Q: What does r2SCAN+rVV10 give for the zirconium tritelluride (001)/CaAg(001) interface?
A: The work of separation is 1.60 J/m², the shortest distance across is 2.87 Å and the contact potential is 1.69 eV.